compound	functional	remark	highest zone-center phonon [cm⁻¹]
CuAu-ordered Ga2PAs	PET-OMat-S (machine-learned potential)	without LO-TO splitting	332